Task: estimate the MS-PBEl result for CoPS (Pmn2₁) (uniaxial [100] strain of +1%).
Answer: volume 14 Å³ per atom